Calculated properties

formula	symmetry	theory	remark	E_mix (ref. Ga6NP3As2 and Ga6NSb3As2, both Pm) [meV atom⁻¹]
As2Ga6NP2Sb	Pm	HSE06	doubtful: it includes the strain energy of another functional's geometry	22.77